First-principles data

Q: What does optB88-vdW//rev-vdW-DF2 give for the reaction Co(Cp)* → Co(cyclo[CCHCHCHCH])* + H* on Si-terminated CoSi2(111) (remark: the same calculation in rev-vdW-DF2 missed its lab check)?
A: The transition-state energy relative to the adsorbed reactant is 2.02 eV.

Q: What does RPBE//rev-vdW-DF2 give for the surface reaction CH3CH2CH2CH_ads → CH3CH2CH2C_ads + H_ads on single-crystal Ru(10-15)?
A: The transition-state energy relative to the adsorbed reactant is 0.07 eV.

Q: What does HSE06 give for interstitial N (N(i)) in zinc blende indium monophosphide (F-43m, cubic) (remark: a lower state may be missing; this method missed its lab check on levels)?
A: The 0–0 transition energy for electron capture starting from charge state +1 is 0.89 eV and the d_FC (electron capture, initial charge state +1) is 0.89 eV.

Q: What does rev-vdW-DF2//r2SCAN+rVV10 give for the reaction CH3* + H* → CH2* + H2(g) (elimination from an adsorbed fragment; the group's H leaves with the other site's H) at two bonded surface atoms (Ga-CH3 and N-H) on otherwise adsorbate-free GaN(10-10) surface (surface cell area 1.32 nm²) (remark: not checked against measurements)?
A: The E_a is 4.24 eV.